When Cu1 Rh1 Sc1 Si2 (space group I-4m2) is calculated with HISS, the mean density of states in a window of roughly ±0.2 eV centred on E_F is 0.470 states/eV per atom.
When a neutral V_Y center (next to 5 Se and 1 Si) in Se4 Si1 Y5 (space group I4/m) (30-atom supercell) is calculated with r2SCAN, the mean density of states in a window of roughly ±0.4 eV centred on E_F is 0.313 states/eV per atom.
When a neutral C-on-N antisite (site 3 of 3) in Ti4V2C3N3 (space group P3m1) (48-atom cell) is calculated with HSEsol, the mean density of states in a window of roughly ±0.4 eV centred on E_F is 0.320 states/eV per atom.
We ran SevenNet-0 (machine-learned potential) on a Pt_Rh center (site 1 of 3) in B4 Ir3 Rh3 Sc2 (space group P2/m) (1/6 substitution) and found that its ΔE_sub is 0.01 eV.
We ran HSE06 on Pb4Sn2Te3Se3 (space group C2/m) and found that its theoretical band gap is 0.46 eV.
When the (001) surface of Fe2Pd6Cu (space group Fmmm) (11.6 Å film) is calculated with PBEsol, the avg. NN distance r_NN is 2.550 Å, the film thickness (nucleus to nucleus) is 9.742 Å and the smallest interatomic separation is 2.506 Å.
When the (11-20) surface of Al1 Ru4 Ta2 Ti1 (space group R-3m) (6.5 Å thick) is calculated with WC (remark: doubtful: it includes the strain energy of another functional's geometry), the surface energy γ is 2.85 J m⁻².
When Pb substituting for In in In2Si2O7 (space group Fd-3m) (1 in 8) is calculated with r2SCAN, the a-axis length is 9.477 Å, the avg. dopant–NN distance (2 neighbors) is 2.200 Å and the lattice volume change on a per-atom basis is 1.438 %.
We ran r²SCAN+rVV10 on Cd substituting for Si (6-fold site) in BaSi4O9 (space group P-6c2) (1 in 8) and found that its ΔE_sub is 9.60 eV.
We ran r²SCAN+SOC on the (010) surface of Ag1 Ga2 Sc2 (space group C2/m) (6.3 Å thick) and found that its mean density of states in a window of roughly ±0.2 eV centred on E_F is 0.909 states/eV per atom.
When a Sb_Te center in Ga2 Se1 Te2 (space group Cm) (1/14 substitution) is calculated with r2SCAN, the a-axis length is 7.274 Å, the b-axis length is 12.15 Å, the c is 4.143 Å, the avg. dopant–NN distance (3 neighbors) is 2.638 Å and the lattice volume change on a per-atom basis is -0.640 %.
We ran SevenNet-l3i5 (machine-learned potential) on an Al_Ga center (site 2 of 3) in Ga4 Ni3 Ru1 Y2 (space group P-4m2) (1/16 substitution) and found that its ΔE_sub is -0.19 eV.
We ran MS0 on niobium(IV) selenide (NbSe2) (space group P-6m2) and found that its mean density of states in a window of roughly ±0.4 eV centred on E_F is 0.729 states/eV per atom.
We ran BEEF-vdW on a neutral H_i center in Mo3 Re1 S4 Se4 (space group Pmm2) (24-atom host supercell, chemical potentials taken from the elemental phases) (remark: doubtful: it includes the strain energy of another functional's geometry) and found that its formation enthalpy is 1.54 eV.
When WIr3Co2 (space group C2/m) is calculated with SevenNet-l3i5 (machine-learned potential), the lowest optical-branch frequency at the BZ center (negative for an imaginary mode) is 48.99 cm^-1.
We ran PBEsol on the (100) surface of Nb8 Ni1 (space group I4/mmm) (19.1 Å thick) and found that its mean density of states in a window of roughly ±0.2 eV centred on E_F is 1.074 states/eV per atom.
We ran HSE06 on a Si_Al center (site 1 of 2) in Al1 Ga2 P3 (space group Pm) (1/4 substitution) and found that its ΔE_sub is 2.15 eV.
When the (0001) surface of Ag3 In1 Zn3 (space group P63/m) (11.6 Å thick) is calculated with rev-vdW-DF2 (remark: doubtful: it includes the strain energy of another functional's geometry), the surface energy γ is 0.82 J m⁻².
We ran HSE06 on a neutral V_B center in B4 Fe1 Ta1 (space group P6/mmm) (24-atom supercell) and found that its mean density of states in a window of roughly ±0.4 eV centred on E_F is 0.230 states/eV per atom.
When In2 Mn1 Ru1 Sn2 (space group P4212) is calculated with PBEsol, the heat of formation is -0.07 eV atom⁻¹.
When the (10-11) surface of Ta1 Ti2 (space group P6/mmm) (6.8 Å thick) is calculated with PBEsol (remark: doubtful: a label or description may not fit the structure that was computed), the WF is 4.63 eV.
We ran r2SCAN on vanadium substituting for Nb in A15 Nb3Au (doped with 4.17% vanadium) and found that its a-axis length is 5.207 Å, its avg. dopant–NN distance (14 neighbors) is 3.007 Å and its lattice volume change on a per-atom basis is -0.588 %.
We ran TPSS on the (11-20) surface of NaLiBe2As2 (space group P-3m1) (9.5 Å film) (remark: doubtful: it includes the strain energy of another functional's geometry) and found that its surface energy γ is 0.59 J m⁻².
When Cu1 F6 Rh1 (space group R-3) is calculated with PBEsol+DMFT, the long-time d-shell moment in the paramagnet (maximum over sites) is 0.944 Bohr magnetons and the instantaneous d-shell moment (maximum over sites) is 1.334 Bohr magnetons.